[LDA on r2SCAN+rVV10 geometries] vacuum-separated ZrO2 (-111) slab containing 5 cation layers and constructed from the monoclinic structure (space group P21/c), H2O adsorbed on both faces, 1 per 44 Å² on each (remark: not checked against measurements): energy relative to the bulk monoclinic (P21/c) phase and free H2O at 0 K = 187.3 meV per cation